Simulation summary

1. gas-phase dissociative ionization e⁻ + GeHEt → GeEt + H⁺ + 2 e⁻: B2GP-PLYP-D3(BJ)//ωB97X-D3(BJ) (remark: not checked against measurements) 0 K thermochemical threshold energy 16.41 eV
2. O⁻ formation from gaseous HONO by electron-induced ion-pair dissociation, leaving N(OH)⁺, parent molecule: nitrous acid: B2GP-PLYP-D3(BJ)//ωB97X-D3(BJ) (remark: not checked against measurements) 0 K thermochemical threshold energy 13.74 eV
3. the gas-phase dissociative electron attachment e⁻ + AlH2Cl → AlHCl + H⁻: B2GP-PLYP-D3(BJ)//ωB97X-D3(BJ) (remark: not checked against measurements) 0 K thermochemical threshold energy 2.96 eV
4. gas-phase dissociative ionization e⁻ + Pt(acac) → Pt + acac⁺ (rearranged) + 2 e⁻, acac: acetylacetonato: ωB97M-V//ωB97X-D3(BJ) (remark: not checked against measurements; a ground state's spin is unsure) 0 K thermochemical threshold energy 11.08 eV
5. SH⁻ + AlH fragmentation channel in DEA to gaseous AlH(SH): ωB97M-V//ωB97X-D3(BJ) (remark: not checked against measurements) 0 K thermochemical threshold energy 0.22 eV
6. Cl⁻ formation from gaseous ZrFCl3 by electron-induced ion-pair dissociation, leaving ZrFCl2⁺: B2GP-PLYP-D3(BJ)//ωB97X-D3(BJ) (remark: not checked against measurements) 0 K thermochemical threshold energy 9.36 eV
7. gas-phase dissociative ionization e⁻ + PH(iPr) → PH + iPr⁺ + 2 e⁻: r²SCAN-D4//ωB97X-D3(BJ) (remark: not checked against measurements) 0 K thermochemical threshold energy 9.87 eV
8. gas-phase dissociative ionization e⁻ + GaH2(NEt2) → GaH(NEt2) + H⁺ + 2 e⁻: ωB97M-V//ωB97X-D3(BJ) (remark: not checked against measurements) 0 K thermochemical threshold energy 16.92 eV
9. non-resonant production of the fragment ion pair C⁺ + OH⁻ by electron impact on gaseous C(OH): B2GP-PLYP-D3(BJ)//ωB97X-D3(BJ) (remark: not checked against measurements) 0 K thermochemical threshold energy 15.03 eV
10. e + AlCl → Al+ + Cl- + e (ion-pair production, gas phase): B2GP-PLYP-D3(BJ)//ωB97X-D3(BJ) (remark: not checked against measurements) 0 K thermochemical threshold energy 7.52 eV
11. the gas-phase dissociative ionization e⁻ + SeMeBr → SeMe⁺ + Br + 2 e⁻: PBE0-D3(BJ)//ωB97X-D3(BJ) (remark: not checked against measurements) 0 K thermochemical threshold energy 11.04 eV
12. formation of the SnH3⁺/OH⁻ ion pair in electron collisions with free SnH3(OH) molecules: CCSD(T)//ωB97X-D3(BJ) (remark: not checked against measurements) 0 K thermochemical threshold energy 9.73 eV